Calculated properties

Compound, Space group, Method, Gap slope with pressure [meV/GPa], Theoretical gap slope with log volume [eV], Theoretical least direct gap slope with log volume [eV], Log moment slope with log volume, Hydrostatic bulk modulus [GPa]
YIrF7, "P21/c, #14", r²SCAN, -6.9, 0.38, 0.33, 0.04, 54.1